Simulation summary

Crystal	Case	Functional	Remark	Result
amorphous In-Ga-Zn-O (In:Ga:Zn = 2:1:2)	Zn atom (bonded to 5 O; 3.90 Å from the defect) at an O vacancy (charge 0; the missing O was bonded to 1 In, 1 Ga and 1 Zn; nearest metals Ga at 1.6 Å, Zn at 1.6 Å, In at 2.0 Å, In at 3.5 Å and Ga at 3.6 Å)	LAK on r2SCAN geometries	such values missed their lab check; a learned potential made the glass; the sign means little, as η is near 1	⁶⁷Zn quadrupole coupling constant (C_Q) 5.4 MHz
a-InGaZnO4 (cooling rate 270 K/ps)	Zn atom (bonded to 4 O at 1.87 to 2.14 Å), defect-free, quenched sample 5	LAK on r2SCAN geometries	such values missed their lab check; a learned potential made the glass	⁶⁷Zn quadrupole coupling constant (C_Q) 30.8 MHz
amorphous In-Ga-Zn-O (In:Ga:Zn = 4:2:3)	Zn atom (bonded to 5 O; 3.40 Å from the defect) at an O vacancy (charge +2; the missing O was bonded to 2 In and 1 Ga; nearest metals In at 2.3 Å, In at 2.3 Å, Ga at 2.4 Å, Zn at 2.6 Å and Zn at 3.4 Å)	HSE06 on r2SCAN geometries	such values missed their lab check; a learned potential made the glass	⁶⁷Zn quadrupole coupling constant (C_Q) 13.0 MHz
a-GaZnO (Ga:Zn = 1:5)	Zn atom (bonded to 4 O; 3.53 Å from the defect) at an O vacancy holding one H (charge -1; as H on metal; the missing O was bonded to 4 Zn; nearest metals Zn at 1.7 Å, Zn at 2.1 Å, Zn at 2.2 Å, Zn at 2.7 Å and Ga at 3.1 Å)	HSE06 on r2SCAN geometries	such values missed their lab check; a learned potential made the glass; it may ionize in a larger cell; metals trap two of the electrons, and in HSE06 such forms are almost never as stable as charge +1	⁶⁷Zn quadrupole coupling constant (C_Q) -22.0 MHz
amorphous In-Ga-Zn oxide (In:Ga:Zn = 5:1:3)	Zn atom (bonded to 4 O at 1.93 to 2.00 Å), defect-free, quenched sample 1	HSE06 on r2SCAN geometries	such values missed their lab check; a learned potential made the glass	⁶⁷Zn quadrupole coupling constant (C_Q) -17.2 MHz
a-InZnO (In:Zn = 1:3)	Zn atom (bonded to 4 O; 3.46 Å from the defect) at an O vacancy holding one H (charge +1; as H on metal; the missing O was bonded to 2 In and 2 Zn; nearest metals Zn at 1.8 Å, In at 2.2 Å, In at 2.4 Å, Zn at 2.6 Å and Zn at 3.0 Å)	r2SCAN	such values missed their lab check; a learned potential made the glass	⁶⁷Zn quadrupole coupling constant (C_Q) 18.4 MHz; asymmetry ηQ of the quadrupole coupling tensor 0.58
amorphous In-Ga-Zn-O (In:Ga:Zn = 1:3:2)	Zn atom (bonded to 4 O at 1.96 to 2.04 Å), defect-free, quenched sample 7	r2SCAN with semicore states	such values missed their lab check; a learned potential made the glass	⁶⁷Zn quadrupole coupling constant (C_Q) 32.6 MHz
a-GaZnO (Ga:Zn = 1:1)	Zn atom (bonded to 3 O; to 4 O without the defect; 2.64 Å from the defect) at an O vacancy (charge 0; the missing O was bonded to 2 Ga and 2 Zn; nearest metals Zn at 1.7 Å, Ga at 1.8 Å, Ga at 1.8 Å, Zn at 2.6 Å and Zn at 3.1 Å)	r2SCAN	such values missed their lab check; a learned potential made the glass	⁶⁷Zn quadrupole coupling constant (C_Q) 53.3 MHz; asymmetry ηQ of the quadrupole coupling tensor 0.05
amorphous In-Ga-Zn oxide (In:Ga:Zn = 3:1:1)	Zn atom (bonded to 3 O at 1.90 to 1.95 Å), defect-free, quenched sample 1	r2SCAN with semicore states	such values missed their lab check; a learned potential made the glass	⁶⁷Zn quadrupole coupling constant (C_Q) 47.0 MHz
amorphous In-Ga-Zn-O (In:Ga:Zn = 2:3:1)	Zn atom (bonded to 5 O at 1.95 to 2.28 Å), defect-free, quenched sample 1	r2SCAN with semicore states	such values missed their lab check; a learned potential made the glass; the sign means little, as η is near 1	⁶⁷Zn quadrupole coupling constant (C_Q) 19.5 MHz
amorphous In-Ga-Zn-O (In:Ga:Zn = 3:1:2)	Zn atom (bonded to 5 O at 1.94 to 2.29 Å), defect-free, quenched sample 7	HSE06 on r2SCAN geometries	such values missed their lab check; a learned potential made the glass	⁶⁷Zn quadrupole coupling constant (C_Q) 15.5 MHz
amorphous In-Ga-Zn-O (In:Ga:Zn = 2:1:1)	Zn atom (bonded to 4 O; 3.52 Å from the defect) at an O vacancy holding two H (charge +2; as one H on metal and a hydroxyl; the missing O was bonded to 1 In, 1 Ga and 2 Zn; nearest metals In at 1.8 Å, Zn at 2.0 Å, Zn at 2.2 Å, Ga at 2.4 Å and Zn at 3.6 Å)	HSE06 on r2SCAN geometries	such values missed their lab check; a learned potential made the glass	⁶⁷Zn quadrupole coupling constant (C_Q) 24.6 MHz
a-InZnO (In:Zn = 1:1)	Zn atom (bonded to 4 O; 3.07 Å from the defect) at interstitial H (charge -1; as H on metal; nearest metals Zn at 1.7 Å, In at 1.8 Å, In at 3.1 Å, Zn at 3.1 Å and In at 3.3 Å)	HSE06 on r2SCAN geometries	such values missed their lab check; a learned potential made the glass; usually not the lowest form at this charge; includes a lasting rearrangement of the glass; the sign means little, as η is near 1	⁶⁷Zn quadrupole coupling constant (C_Q) -17.9 MHz
amorphous In-Ga-Zn-O (In:Ga:Zn = 10:1:1)	Zn atom (bonded to 4 O; 3.44 Å from the defect) at interstitial H (charge -1; as a hydroxyl; nearest metals In at 2.5 Å, In at 2.6 Å, In at 2.8 Å, In at 2.8 Å and Zn at 3.4 Å)	HSE06 on r2SCAN geometries	such values missed their lab check; a learned potential made the glass; it may ionize in a larger cell; metals trap two of the electrons, and in HSE06 such forms are almost never as stable as charge +1; the sign means little, as η is near 1	⁶⁷Zn quadrupole coupling constant (C_Q) -18.0 MHz
amorphous In-Ga-Zn oxide (In:Ga:Zn = 4:1:1)	Zn atom (bonded to 5 O; to 4 O without the defect; 2.74 Å from the defect) at interstitial H (charge -1; as a hydroxyl; nearest metals Zn at 2.3 Å, Ga at 2.5 Å, In at 2.5 Å, Zn at 2.7 Å and Ga at 2.8 Å)	r2SCAN	such values missed their lab check; a learned potential made the glass; it may ionize in a larger cell; metals trap two of the electrons, and in HSE06 such forms are almost never as stable as charge +1	⁶⁷Zn quadrupole coupling constant (C_Q) -24.9 MHz; asymmetry ηQ of the quadrupole coupling tensor 0.83
amorphous Ga-Zn oxide (Ga:Zn = 1:2)	Zn atom (bonded to 4 O at 1.89 to 2.21 Å), defect-free, quenched sample 2	LAK on r2SCAN geometries	such values missed their lab check; a learned potential made the glass	⁶⁷Zn quadrupole coupling constant (C_Q) 37.8 MHz
amorphous In-Ga-Zn-O (In:Ga:Zn = 1:1:2)	Zn atom (bonded to 4 O; 3.64 Å from the defect) at an O vacancy holding one H (charge +1; as H on metal; the missing O was bonded to 3 In and 1 Zn; nearest metals Zn at 1.9 Å, In at 2.2 Å, In at 2.3 Å, In at 2.7 Å and Zn at 3.6 Å)	HSE06 on r2SCAN geometries	such values missed their lab check; a learned potential made the glass; includes a lasting rearrangement of the glass	⁶⁷Zn quadrupole coupling constant (C_Q) 39.6 MHz
amorphous In-Ga-Zn-O (In:Ga:Zn = 1:3:6)	Zn atom (bonded to 4 O; 2.61 Å from the defect) at an O vacancy holding one H (charge -1; as H on metal; the missing O was bonded to 1 Ga and 2 Zn; nearest metals Ga at 1.5 Å, Zn at 1.7 Å, Zn at 1.8 Å, Zn at 2.7 Å and Ga at 3.3 Å)	LAK on r2SCAN geometries	such values missed their lab check; a learned potential made the glass; metals trap two of the electrons, and in HSE06 such forms are almost never as stable as charge +1	⁶⁷Zn quadrupole coupling constant (C_Q) 28.7 MHz
a-InZnO (In:Zn = 2:1)	Zn atom (bonded to 4 O; 3.59 Å from the defect) at an O vacancy (charge +2; the missing O was bonded to 1 In and 3 Zn; nearest metals Zn at 2.0 Å, Zn at 2.0 Å, Zn at 2.3 Å, In at 2.7 Å and In at 3.3 Å)	r2SCAN	such values missed their lab check; a learned potential made the glass	⁶⁷Zn quadrupole coupling constant (C_Q) 18.5 MHz; asymmetry ηQ of the quadrupole coupling tensor 0.69
amorphous In-Ga-Zn oxide (In:Ga:Zn = 1:4:1)	Zn atom (bonded to 4 O at 1.91 to 2.04 Å), defect-free, quenched sample 2	r2SCAN	such values missed their lab check; a learned potential made the glass	⁶⁷Zn quadrupole coupling constant (C_Q) 25.2 MHz; asymmetry ηQ of the quadrupole coupling tensor 0.87
amorphous In-Ga-Zn-O (In:Ga:Zn = 5:1:6)	Zn atom (bonded to 4 O at 1.99 to 2.05 Å), defect-free, quenched sample 4	LAK on r2SCAN geometries	such values missed their lab check; a learned potential made the glass	⁶⁷Zn quadrupole coupling constant (C_Q) 16.2 MHz
amorphous Ga-Zn oxide (Ga:Zn = 2:1)	Zn atom (bonded to 3 O and 1 H; to 3 O without the defect; 1.69 Å from the defect) at interstitial H (charge -1; as H on metal; nearest metals Zn at 1.6 Å, Zn at 1.7 Å, Zn at 2.4 Å, Zn at 2.8 Å and Ga at 3.5 Å)	HSE06 on r2SCAN geometries	such values missed their lab check; a learned potential made the glass; usually not the lowest form at this charge; includes a lasting rearrangement of the glass	⁶⁷Zn quadrupole coupling constant (C_Q) 19.1 MHz
a-InZnO (In:Zn = 1:2)	Zn atom (bonded to 4 O; 2.65 Å from the defect) at interstitial H (charge -1; as H on metal; nearest metals Zn at 1.6 Å, In at 1.9 Å, Zn at 2.7 Å, Zn at 2.8 Å and Zn at 2.8 Å)	LAK on r2SCAN geometries	such values missed their lab check; a learned potential made the glass; the structure isn't a minimum in HSE06; usually not the lowest form at this charge	⁶⁷Zn quadrupole coupling constant (C_Q) 17.0 MHz
a-InZnO (In:Zn = 1:5)	Zn atom (bonded to 4 O; 2.40 Å from the defect) at interstitial H (charge -1; as a hydroxyl; nearest metals Zn at 2.4 Å, Zn at 2.4 Å, Zn at 2.6 Å, Zn at 2.8 Å and Zn at 2.9 Å)	HSE06 on r2SCAN geometries	such values missed their lab check; a learned potential made the glass; it may ionize in a larger cell; metals trap two of the electrons, and in HSE06 such forms are almost never as stable as charge +1; includes a lasting rearrangement of the glass	⁶⁷Zn quadrupole coupling constant (C_Q) 21.1 MHz